Computed values

crystal & space group & case & theory & calculated E$_g$ [eV] \\
\hline
NbWSe$_3$Te & P3m1 & (0001) biaxial strain, ε = +3% & PBE+D3(BJ) & 0.00 \\